compound & system & theory & remark & ionization potential [eV] \\
\hline
HgGeSe2 & sheet, two layers, parallel, Se over Se & r²SCAN & doubtful & 5.8 \\
MoS₂ (molybdenum disulfide) & two-dimensional crystal, two layers, parallel, S over Mo & PBE+D3(BJ) & doubtful & 5.4 \\
ScSbSe₂Te & two-dimensional crystal & PBE+D3(BJ) & doubtful & 4.6 \\
WSeTe & two-dimensional crystal, two layers, parallel, Te over Se & rev-vdW-DF2 & doubtful & 5.5 \\
InS (indium monosulfide) & two-dimensional crystal & RPBE & - & 6.3 \\
ZrSSe & two-dimensional crystal, two layers, parallel, Se over Se & PBE+D3(BJ) & - & 5.7 \\
WS₂ (tungsten disulfide) & two-dimensional crystal, two layers, turned 180°, S over S & LDA & - & 5.8 \\
InSe & sheet, two layers, turned 180°, Se over a hollow & PBE+D3 & - & 5.6 \\
MoTe₂ (molybdenum ditelluride) & two-dimensional crystal, two layers, turned 180°, Te over Mo & rev-vdW-DF2 & - & 5.0 \\
GaSe (gallium selenide) & two-dimensional crystal & revPBE+D3(BJ) & - & 5.8 \\
InTe (indium monotelluride) & two-dimensional crystal, two layers, parallel, Te over In & PBE+D3(BJ) & - & 5.0 \\
InGaSSe & two-dimensional crystal, two layers, turned 180°, Se over Ga & revPBE+D3(BJ) & - & 5.8 \\
BiSbTe3 & sheet, two layers, turned 180°, Te over Te & PBE+D3 & doubtful & 5.0 \\
WSSe & two-dimensional crystal, two layers, parallel, S over a hollow & LAK & doubtful & 4.3 \\
SnS2 & sheet, two layers, parallel, S over S & HSE & - & 7.3 \\
ScGaS3 & sheet & PBE+D3(BJ) & doubtful & 5.0 \\
Bi₂Te₂S & two-dimensional crystal, two layers, parallel, Te over S & HSE06@PBE & - & 5.4 \\
ordered In₀.₅Ga₀.₅S & two-dimensional crystal, two layers, parallel, S over a hollow & r2SCAN+D3(BJ) & doubtful & 6.6 \\
Bi2Se2Te & sheet, two layers, parallel, Se over Te & r2SCAN+D3(BJ) & - & 5.8 \\
MoSTe & sheet, two layers, turned 180°, S over a hollow & LDA & doubtful & 3.7 \\
Bi₂SeTe₂ & two-dimensional crystal, two layers, turned 180°, Te over Se & revPBE+D3(BJ) & doubtful & 5.5 \\
WSe₂ (tungsten diselenide) & two-dimensional crystal & HSE06@PBE & doubtful: the step to a band edge, which was taken from another method's bands, may not hold here & 5.3 \\
ScSbSeTe₂ & two-dimensional crystal, two layers, parallel, Se over Sc & PBE+D3(BJ) & doubtful & 5.6 \\
CoBr2 & sheet, two layers, parallel, Br over a deeper Br & vdW-DF2 & - & 6.4 \\
WSTe & two-dimensional crystal, two layers, parallel, S over W & LDA & doubtful & 3.5 \\
SbNbC₂ & two-dimensional crystal, two layers, turned 180°, Sb over C & HSE03 & doubtful & 6.0 \\
ZrS₂ (zirconium disulfide) & two-dimensional crystal, two layers, turned 180°, S over a deeper S & r²SCAN & - & 6.7 \\
ordered In₀.₅Ga₀.₅Te & two-dimensional crystal, two layers, parallel, Te over a hollow & PBEsol+D4 & doubtful & 4.7 \\
InGaSe2 & sheet, two layers, turned 180°, Se over a hollow & HSEsol & doubtful & 6.2 \\
GeBrI & two-dimensional crystal & rev-vdW-DF2 & doubtful & 6.6 \\
SnBiSbTe₄ & two-dimensional crystal, two layers, parallel, Te over a deeper Te & HSE06@PBE & doubtful & 4.9 \\
LuTlPI & two-dimensional crystal, two layers, turned 180°, Tl over I & rev-vdW-DF2 & doubtful & 5.5 \\